DFT results

| Compound | Space group | Case | Functional | Volume [Å³/atom] |
|---|---|---|---|---|
| Mo₄Cr₂NbHf | P4/mmm | +2% uniaxial strain along [001] | PBEsol | 15 |